First-principles data

crystal  system  functional  remark  ¹¹⁵In nuclear quadrupole coupling constant (C_Q) [MHz]
amorphous In-Ga oxide (In:Ga = 3:1)  In atom (bonded to 6 O at 2.10 to 2.39 Å), defect-free, quenched sample 7  HSE06 on r2SCAN geometries  such values missed their lab check, which had only other elements; a learned potential made the glass  -165
amorphous In-Zn oxide (In:Zn = 1:3)  In atom (bonded to 5 O; 3.29 Å from the defect) at an O vacancy with one H 2.4 Å away (charge -1; as H on metal; the missing O was bonded to 1 In and 3 Zn; the metals nearest to the vacant site are In at 1.7 Å, Zn at 1.8 Å, Zn at 2.0 Å, Zn at 2.3 Å and In at 3.3 Å)  LAK on r2SCAN geometries  such values missed their lab check, which had only other elements; a learned potential made the glass; it may ionize in a larger cell; metals trap two of the electrons, and in HSE06 such forms are almost never as stable as charge +1  315